First-principles data

* SrRuP [P4/nmm]: PBEsol formation energy from the elements -0.88 eV atom⁻¹